Computed values

compound; space group; case; experimental value; method; remark; result
BaAu2GeTe4; I222; (010) surface, 7.9 Å film; -; optPBE-vdW; -; ionization potential (IP) 5.7 eV
W2S3Te; P2/m; -; -; HSE06+D3(BJ); -; "calculated maximum bandgap in the neighbourhood of the Fermi energy 1.141 eV; calculated energy of the lowest unoccupied state relative to the highest occupied state 1.141 eV"
Mg2Cd3HgTe6; P3m1; -; -; BEEF-vdW; -; "calculated maximum bandgap in the neighbourhood of the Fermi energy 0.588 eV; calculated energy of the lowest unoccupied state relative to the highest occupied state 0.588 eV"
tetragonal Ba-Zn-Al compound Ba2Zn7Al; #115; -; -; optB88-vdW; -; DOS near EF (about ±0.4 eV) 0.615 states/eV per atom
tetragonal V-Mo-Pd compound V2MoPd; #123; (110)-oriented surface, 6.5 Å thick layer; -; PBEsol; -; surface formation energy 2.4 J/m2
hexagonal Y-Rh-Ga compound YRh4Ga6; #187; Pd_Rh (9-fold site), substituted fraction x = 1/12; -; HSE06; -; substitution energy 0.1 eV
hexagonal Cs-K-Bi compound Cs5KBi2; #187; neutral K_Cs (next to 3 Bi and 6 Cs), periodic cell with 32 atoms; -; r2SCAN0; -; "calculated maximum bandgap in the neighbourhood of the Fermi energy 0.994 eV; calculated energy of the lowest unoccupied state relative to the highest occupied state 0.994 eV"
monoclinic Y-Ag-Al-Ga compound Y6Ag4AlGa; #12; -; -; optB88-vdW; doubtful: it includes the strain energy of another functional's geometry; E_f -0.4 eV atom⁻¹
rhombohedral Sr-Pd-Zn compound Sr2PdZn; #160; neutral Pd_Zn, periodic cell with 28 atoms; -; r2SCAN; -; DOS near EF (about ±0.4 eV) 0.584 states/eV per atom
Mn2FeNi; I-4m2; -; -; SevenNet-l3i5 (machine-learned potential); doubtful: it relaxed to a cell whose proportions differ from the given one's by over 8%; atomic volume 11 A^3/atom
orthorhombic gold antimonide Au5Sb3; #25; -; -; TM; doubtful; DOS near EF (about ±0.4 eV) 0.348 states/eV per atom
orthorhombic LiSb3O4Cl2; #38; -; -; r2SCAN; -; "lattice parameter a 5.294 angstrom; unit-cell parameter b 5.305 angstrom; length of lattice vector c 11.78 angstrom"
cubic scandium rhodium germanide Sc4Rh7Ge6; #229; Ga_Ge, substituted fraction x = 1/12; -; PBEsol; -; DOS near EF (about ±0.4 eV) 0.454 states/eV per atom
tetragonal Nb-Pd-Zn compound NbPd6Zn; #123; neutral v_Pd (next to 4 Nb and 8 Pd), relative to the pure elements, supercell of 32 atoms; -; r2SCAN+rVV10; -; E_form 2.0 eV
trigonal gallium aluminum arsenide Ga5AlAs6; #157; neutral v_Ga (site 1 of 2), relative to the pure elements, supercell of 36 atoms; -; PBEsol; -; E_form 3.2 eV
TlNiGaF6; P312; neutral Tl interstitial, 27-atom cell; -; mBEEF; -; "calculated maximum bandgap in the neighbourhood of the Fermi energy 2.951 eV; calculated energy of the lowest unoccupied state relative to the highest occupied state 0.000 eV"
rhombohedral Ti-Ta-Nb-Mo compound TiTa2NbMo4; #166; (11-20)-oriented surface, 4.5 Å thick layer; -; PBEsol; -; surface formation energy 2.8 J/m2
trigonal TaHf2S4Se2; #164; -; -; r2SCAN+D3(BJ); -; DOS near EF (about ±0.4 eV) 0.257 states/eV per atom
triclinic magnesium bismuth fluoride MgBi2F12; #2; 2D form, 2 layers thick; -; rVV10; -; cleavage energy Ecl 0.3 J/m2
tetragonal magnesium lanthanum indium silicide Mg2LaInSi; #107; -; -; PBEsol; without LO-TO splitting; highest Γ-point phonon frequency 308 1/cm
WFeIr2; I4/mmm; (100) surface, 3.8 Å film; -; r2SCAN; doubtful: it includes the strain energy of another functional's geometry; surface formation energy 3.2 J/m2
UPtAl; P-62m; -; -; PBEsol; -; E_f -0.6 eV atom⁻¹
VCo8; I4/mmm; (110) surface, 10.4 Å film; -; PBEsol; doubtful; surface formation energy 3.0 J/m2
tetragonal Zn2AgBO4; #121; (100)-oriented surface, 9.5 Å thick layer; -; HSE03; -; ionization potential (IP) 7.1 eV
rhombohedral Ta-Ni compound Ta7Ni6; #166; (10-11)-oriented surface, 8.3 Å thick layer; -; HSE06; doubtful: it includes the strain energy of another functional's geometry; surface formation energy 3.0 J/m2
cubic Se; #221; (111)-oriented surface, 6.4 Å thick layer; Se (gray, P3121): work function 5.9 eV (listed as electronic, not thermal, work function); LDA; -; WF 5.1 eV
CaRh2B2; Fddd; (010) surface, 9.2 Å film; -; r2SCAN; -; surface formation energy 1.8 J/m2
monoclinic Mo-Al compound Mo3Al8; #12; W_Mo (11-fold site), substituted fraction x = 1/9; -; HSEsol+SOC; doubtful: the average over energy may be far from the value at the Fermi level itself, and can even change the other way; DOS near EF (about ±0.4 eV) 0.100 states/eV per atom
La2GeI2; R-3m; sheet, 3 layers; -; PET-MAD-S 1.6+D3(BJ) (machine-learned potential); -; cleavage energy Ecl 0.2 J/m2
MgC2; P42/mnm; Au substituting for Mg, 6.25% Au; -; r2SCAN; -; "cell spin magnetic moment 1 μ_B; largest atomic spin magnetic moment 0.366 μ_B"
tetragonal lead cadmium zinc selenide PbCdZn6Se8; #111; neutral Li_i, periodic cell with 32 atoms; -; HSE06; -; "calculated maximum bandgap in the neighbourhood of the Fermi energy 0.894 eV; calculated energy of the lowest unoccupied state relative to the highest occupied state 0.000 eV"
orthorhombic potassium copper oxide KCuO2; #63; (100)-oriented surface, 4.5 Å thick layer; -; HSE06; -; ionization potential (IP) 4.5 eV